DFT results

| crystal | case | functional | remark | result |
|---|---|---|---|---|
| amorphous Ga$_2$O$_3$ | O atom (bonded to 3 Ga; 3.14 Å from the defect) at an O vacancy holding two H (charge +2; as one H on metal and a hydroxyl; the missing O was bonded to 3 Ga; nearest metals Ga at 1.8 Å, Ga at 1.8 Å, Ga at 2.3 Å, Ga at 2.9 Å and Ga at 3.3 Å) | LAK on r2SCAN geometries | such values missed their lab check; a learned potential made the glass | ¹⁷O quadrupole coupling constant (C_Q) 4.17 MHz |
| amorphous oxide of In and Zn in the atomic ratio 1:3 | O atom (bonded to 4 Zn; 3.31 Å from the defect) at interstitial H (charge -1; as H on metal; nearest metals Zn at 1.6 Å, Zn at 1.7 Å, Zn at 2.7 Å, In at 2.9 Å and Zn at 3.2 Å) | r2SCAN | such values missed their lab check; a learned potential made the glass; usually not the lowest form at this charge; includes a lasting rearrangement of the glass | ¹⁷O quadrupole coupling constant (C_Q) -1.53 MHz; asymmetry parameter η of the electric field gradient tensor 0.26 |
| amorphous In$_2$O$_3$ | O atom (bonded to 3 In; 3.34 Å from the defect) at an O vacancy (charge 0; the missing O was bonded to 4 In; nearest metals In at 2.0 Å, In at 2.2 Å, In at 2.5 Å, In at 2.5 Å and In at 3.4 Å) | HSE06 on r2SCAN geometries | such values missed their lab check; a learned potential made the glass; it may ionize in a larger cell | ¹⁷O quadrupole coupling constant (C_Q) 5.77 MHz |
| amorphous InGaZnO_x (In/Ga/Zn molar ratio 2/1/3) | O atom (bonded to 2 Ga and 2 Zn; 3.79 Å from the defect) at interstitial H (charge +1; as a hydroxyl; nearest metals Ga at 2.2 Å, Zn at 2.4 Å, Zn at 2.6 Å, Ga at 2.9 Å and In at 2.9 Å) | r2SCAN | such values missed their lab check; a learned potential made the glass | ¹⁷O quadrupole coupling constant (C_Q) -1.66 MHz; asymmetry parameter η of the electric field gradient tensor 0.46 |
| amorphous InGaZnO_x (In/Ga/Zn molar ratio 3/1/1) | O atom (bonded to 2 In and 1 Zn; 3.11 Å from the defect) at an O vacancy holding one H (charge -1; as H on metal; the missing O was bonded to 2 In and 1 Ga; nearest metals In at 2.0 Å, Ga at 2.2 Å, In at 2.3 Å, In at 3.4 Å and Ga at 3.6 Å) | HSE06 on r2SCAN geometries | such values missed their lab check; a learned potential made the glass; metals trap two of the electrons, and in HSE06 such forms are almost never as stable as charge +1 | ¹⁷O quadrupole coupling constant (C_Q) 4.71 MHz |
| amorphous InGaZnO_x (In/Ga/Zn molar ratio 2/1/1) | O atom (bonded to 2 In, 1 Ga and 1 Zn; 3.33 Å from the defect) at an O vacancy with one H 2.2 Å away (charge -1; as H on metal; the missing O was bonded to 1 In and 2 Ga; the metals nearest to the vacant site are Ga at 1.0 Å, Ga at 1.8 Å, In at 2.7 Å, In at 3.0 Å and Zn at 3.4 Å) | r2SCAN | such values missed their lab check; a learned potential made the glass; metals trap two of the electrons, and in HSE06 such forms are almost never as stable as charge +1 | ¹⁷O quadrupole coupling constant (C_Q) -1.85 MHz; asymmetry parameter η of the electric field gradient tensor 0.18 |
| amorphous oxide of Ga and Zn in the atomic ratio 1:2 | O atom (bonded to 2 Ga and 2 Zn; 3.57 Å from the defect) at an O vacancy with one H 2.6 Å away (charge -1; as H on metal; the missing O was bonded to 4 Zn; the metals nearest to the vacant site are Zn at 1.5 Å, Zn at 1.6 Å, Zn at 1.8 Å, Zn at 2.1 Å and Zn at 3.5 Å) | HSE06 on r2SCAN geometries | such values missed their lab check; a learned potential made the glass; metals trap two of the electrons, and in HSE06 such forms are almost never as stable as charge +1 | ¹⁷O quadrupole coupling constant (C_Q) -3.52 MHz |
| amorphous InGaZnO_x (In/Ga/Zn molar ratio 1/3/6) | O atom (bonded to 1 In and 3 Zn; 2.63 Å from the defect) at an O vacancy holding two H (charge 0; as two H on metals; the missing O was bonded to 3 In and 1 Zn; nearest metals Zn at 2.3 Å, In at 2.3 Å, In at 2.4 Å, In at 2.5 Å and In at 3.0 Å) | HSE06 on r2SCAN geometries | such values missed their lab check; a learned potential made the glass | ¹⁷O quadrupole coupling constant (C_Q) -2.83 MHz |
| amorphous oxide of Ga and Zn in the atomic ratio 1:5 | O atom (bonded to 4 Zn; 2.78 Å from the defect) at interstitial H (charge +1; as a hydroxyl; nearest metals Zn at 2.3 Å, Zn at 2.5 Å, Zn at 2.5 Å, Zn at 2.6 Å and Zn at 2.7 Å) | LAK on r2SCAN geometries | such values missed their lab check; a learned potential made the glass | ¹⁷O quadrupole coupling constant (C_Q) 2.46 MHz |
| amorphous oxide of Ga and Zn in the atomic ratio 2:1 | O atom (bonded to 2 Ga and 1 Zn; 2.74 Å from the defect) at an O vacancy (charge 0; the missing O was bonded to 2 Ga and 1 Zn; nearest metals Ga at 1.4 Å, Ga at 1.7 Å, Zn at 2.3 Å, Ga at 3.1 Å and Ga at 3.1 Å) | r2SCAN | such values missed their lab check; a learned potential made the glass | ¹⁷O quadrupole coupling constant (C_Q) 5.90 MHz; asymmetry parameter η of the electric field gradient tensor 0.31 |
| amorphous oxide of In and Ga in the atomic ratio 2:1 | O atom (bonded to 3 In and 1 Ga; 3.18 Å from the defect) at an O vacancy (charge +2; the missing O was bonded to 4 In; nearest metals In at 2.2 Å, In at 2.4 Å, In at 2.6 Å, In at 2.7 Å and In at 3.5 Å) | r2SCAN | such values missed their lab check; a learned potential made the glass | ¹⁷O quadrupole coupling constant (C_Q) -2.47 MHz; asymmetry parameter η of the electric field gradient tensor 0.56 |
| amorphous oxide of Ga and Zn in the atomic ratio 5:1 | O atom (bonded to 2 Ga and 1 Zn; 3.15 Å from the defect) at interstitial H (charge -1; as a hydroxyl; nearest metals Ga at 2.2 Å, Zn at 2.5 Å, Ga at 2.5 Å, Ga at 2.7 Å and Ga at 3.1 Å) | r2SCAN | such values missed their lab check; a learned potential made the glass; metals trap two of the electrons; includes a lasting rearrangement of the glass | ¹⁷O quadrupole coupling constant (C_Q) 4.91 MHz; asymmetry parameter η of the electric field gradient tensor 0.54 |
| amorphous In-Ga-Zn oxide (In:Ga:Zn = 1:4:1) | O atom (bonded to 1 In and 2 Ga; 2.42 Å from the defect) at interstitial H (charge -1; as H on metal; nearest metals Ga at 1.6 Å, Zn at 1.8 Å, Ga at 2.8 Å, Ga at 2.9 Å and Ga at 3.0 Å) | r2SCAN | such values missed their lab check; a learned potential made the glass; usually not the lowest form at this charge | ¹⁷O quadrupole coupling constant (C_Q) 4.39 MHz; asymmetry parameter η of the electric field gradient tensor 0.21 |
| amorphous oxide of In and Zn in the atomic ratio 1:5 | O atom (bonded to 4 Zn; 2.20 Å from the defect) at interstitial H (charge -1; as a hydroxyl; nearest metals Zn at 2.2 Å, Zn at 2.3 Å, Zn at 2.4 Å, Zn at 2.4 Å and Zn at 2.5 Å) | LAK on r2SCAN geometries | such values missed their lab check; a learned potential made the glass; metals trap two of the electrons, and in HSE06 such forms are almost never as stable as charge +1; includes a lasting rearrangement of the glass | ¹⁷O quadrupole coupling constant (C_Q) -2.65 MHz |
| amorphous InGaZnO_x (In/Ga/Zn molar ratio 5/1/3) | O atom (bonded to 2 In and 1 Ga at 1.87 to 2.13 Å), melt-quench model no. 5, without defects | LAK on r2SCAN geometries | such values missed their lab check; a learned potential made the glass | ¹⁷O quadrupole coupling constant (C_Q) 4.42 MHz |
| amorphous InGaZnO_x (In/Ga/Zn molar ratio 1/3/2) | O atom (bonded to 1 In, 1 Ga and 2 Zn at 1.83 to 2.22 Å), melt-quench model no. 6, without defects | LAK on r2SCAN geometries | such values missed their lab check; a learned potential made the glass | ¹⁷O quadrupole coupling constant (C_Q) -3.98 MHz |
| amorphous InGaZnO_x (In/Ga/Zn molar ratio 3/2/1) | O atom (bonded to 2 In, 1 Ga and 1 Zn; 3.65 Å from the defect) at an O vacancy (charge +2; the missing O was bonded to 2 In, 1 Ga and 1 Zn; nearest metals Ga at 2.0 Å, In at 2.1 Å, Zn at 2.2 Å, In at 2.2 Å and In at 3.4 Å) | LAK on r2SCAN geometries | such values missed their lab check; a learned potential made the glass | ¹⁷O quadrupole coupling constant (C_Q) -2.92 MHz |
| amorphous In-Ga-Zn oxide (In:Ga:Zn = 5:1:6) | O atom (bonded to 3 In and 1 Zn at 2.00 to 2.34 Å), defect-free, quenched sample 7 | LAK on r2SCAN geometries | such values missed their lab check; a learned potential made the glass | ¹⁷O quadrupole coupling constant (C_Q) 2.93 MHz |
| amorphous oxide of In and Ga in the atomic ratio 1:1 | O atom (bonded to 2 In and 1 Ga; 3.33 Å from the defect) at an O vacancy holding one H (charge +1; as H on metal; the missing O was bonded to 1 In and 2 Ga; nearest metals Ga at 1.6 Å, In at 2.1 Å, Ga at 2.1 Å, In at 3.5 Å and Ga at 3.7 Å) | HSE06 on r2SCAN geometries | such values missed their lab check; a learned potential made the glass | ¹⁷O quadrupole coupling constant (C_Q) 4.00 MHz |
| amorphous InGaZnO_x (In/Ga/Zn molar ratio 1/2/1) | O atom (bonded to 1 In, 2 Ga and 1 Zn at 1.90 to 2.19 Å), melt-quench model no. 8, without defects | r2SCAN with semicore states | such values missed their lab check; a learned potential made the glass | ¹⁷O quadrupole coupling constant (C_Q) -1.16 MHz |
| amorphous oxide of In and Ga in the atomic ratio 1:2 | O atom (bonded to 2 In and 2 Ga; 2.68 Å from the defect) at an O vacancy holding one H (charge -1; as H on metal; the missing O was bonded to 3 Ga; nearest metals Ga at 1.9 Å, Ga at 2.2 Å, Ga at 2.5 Å, Ga at 2.5 Å and Ga at 2.9 Å) | r2SCAN | such values missed their lab check; a learned potential made the glass; metals trap two of the electrons, and in HSE06 such forms are almost never as stable as charge +1; includes a lasting rearrangement of the glass | ¹⁷O quadrupole coupling constant (C_Q) -1.94 MHz; asymmetry parameter η of the electric field gradient tensor 0.40 |
| amorphous In-Ga-Zn oxide (In:Ga:Zn = 1:1:4) | O atom (bonded to 1 In, 2 Ga and 1 Zn; 3.87 Å from the defect) at interstitial H (charge -1; as a hydroxyl; nearest metals Zn at 2.4 Å, Ga at 2.6 Å, Zn at 2.6 Å, Ga at 2.7 Å and Zn at 2.8 Å) | LAK on r2SCAN geometries | such values missed their lab check; a learned potential made the glass; the structure isn't a minimum in HSE06; it may ionize in a larger cell; metals trap two of the electrons, and in HSE06 such forms are almost never as stable as charge +1; includes a lasting rearrangement of the glass | ¹⁷O quadrupole coupling constant (C_Q) -0.78 MHz |
| amorphous In-Zn oxide (In:Zn = 2:1) | O atom (bonded to 3 In and 1 Zn at 2.02 to 2.34 Å), defect-free, quenched sample 6 | r2SCAN with semicore states | such values missed their lab check; a learned potential made the glass | ¹⁷O quadrupole coupling constant (C_Q) 4.99 MHz |
| amorphous InGaZnO_x (In/Ga/Zn molar ratio 2/3/1) | O atom (bonded to 2 Ga and 1 Zn at 1.80 to 2.37 Å), melt-quench model no. 3, without defects | r2SCAN with semicore states | such values missed their lab check; a learned potential made the glass; the sign means little, as η is near 1 | ¹⁷O quadrupole coupling constant (C_Q) -3.58 MHz |